Simulation summary

formula, space group, case, method, result
InGa3AlP5, Cm, -, HSE12, calculated band gap 2.4 eV
MgPt2, I4_1/amd, "neutral Pt vacancy (next to 6 Mg and 6 Pt), supercell of 24 atoms", r²SCAN+SOC, density of states N(E) averaged over approximately EF ± 0.4 eV 0.501 states/eV per atom